* Sc2SnC (space group R-3m): r2SCAN compression modulus 100 GPa
* C14H20CoN10O8 (space group P-1): HSE06 calculated electronic band gap 4.49 eV
* YHf2Ir3 (space group P4/mmm): r2SCAN bare conduction-electron plasma energy Ep 3.66 eV, lowest bare plasma energy over all polarisations 3.04 eV, lowest plasmon energy 13.66 eV, −Re(ε)/Im(ε) at a wavelength of 633 nm 0.12, solar-weighted absorptance of an optically thick sample 44 %, visible light transmission (VLT) through a 10 nm film 30 %
* Hg3ZrO2F6 (space group P-3m1): r2SCAN+rVV10 valence-band hole effective mass within the ab plane 1.8 m_e, hole mass parallel to the c-axis 12 m_e